DFT results

C1 Mo1 W1 (space group R3m) by r2SCAN -> E_form -0.04 eV/atom